First-principles data

β-Ga₂O₃ (C2/m), mercury substitutional on gallium (Hg_Ga), 6-coordinate Ga site, mean Ga–O bond length 2.00 Å, spin-only moments 2 μB (charge +1) and 1 μB (charge 0) by r2SCAN (remark: the host also self-traps holes; such energies were too low in their lab check) => vertical photoionization energy (hole release from charge +1) 1.26 eV
4H-SiC (P6₃mc), selenium substitutional on carbon (Se_C), C(h) site, total magnetization 0 μ_B (q = +2) and 1 μ_B (q = +1) by HSE06 (remark: such energies were too low in their lab check) => vertical photoionization energy (electron release from charge +1) 1.25 eV, vertical emission energy if radiative (hole capture at charge +1) 1.89 eV
monoclinic HfO₂ (P2₁/c), gold substitutional on hafnium (Au_Hf), total magnetization (μB): 1 for q = -4, 0 for q = -5 by HSE06 (remark: it has rearranged away from the named sites; one charge is never the lowest (negative U); an unsure charge correction; such energies were too low in their lab check) => vertical photoionization energy (electron release from charge -5) 2.67 eV
beta-Si₃N₄, rhodium substitutional on silicon (Rh_Si), total magnetization (μB): 1 for q = -4, 0 for q = -5 by HISS (remark: an unsure charge correction; such values missed their lab check) => vertical photoionization energy (electron release from charge -5) 1.25 eV, vertical emission energy if radiative (hole capture at charge -5) 5.38 eV
alpha-quartz SiO₂ (P3₂21), oxygen vacancy (V_O), total magnetization (μB): 0 for q = 0, 1 for q = -1 by r2SCAN (remark: the same atoms are lower as another defect; one charge would lose its carrier to a band; such energies were too low in their lab check) => vertical photoionization energy (electron release from charge -1) 1.72 eV, vertical emission energy if radiative (hole capture at charge -1) 4.89 eV
diamond cubic Si (Fd-3m), Ni on Si's site, net spin 1 μB at charge -1 and 2 μB at charge -2 by DD-r2SCAN (remark: the spin is unsure; such values missed their lab check) => vertical photoionization energy (electron release from charge -2) 0.25 eV, vertical emission energy if radiative (hole capture at charge -2) 0.89 eV, vertical photoionization energy (hole release from charge -1) 1.13 eV
InGaZnO₄ (P2/m), magnesium–vacancy complex (Mg_Zn–V_O), cation-ordered cell, O site with 3 In + 1 Zn neighbours and average bond length 2.12 Å, M = 0 μB at charge +2, M = 1 μB at charge +1 by DD-r2SCAN (remark: one charge is never the lowest (negative U); the pair isn't bound at some charges; such values missed their lab check) => vertical photoionization energy (electron release from charge +1) 1.99 eV, vertical emission energy if radiative (hole capture at charge +1) 2.09 eV
monoclinic ZrO₂ (P2₁/c), ruthenium substitutional on zirconium (Ru_Zr), M_tot = 1 μ_B at q = -3, M_tot = 0 μ_B at q = -4, metastable state at q = -3 by DD-r2SCAN (remark: one charge is never the lowest (negative U); a lower electronic state was found; such values missed their lab check) => vertical photoionization energy (electron release from charge -4) 2.59 eV